Calculated properties

compound & space group & system & method & calculated minimum direct energy gap [eV] \\
\hline
GeSi₂ & P3m1 & under uniaxial strain of -1.2% in the [0001] direction & HSEsol & 1.718 \\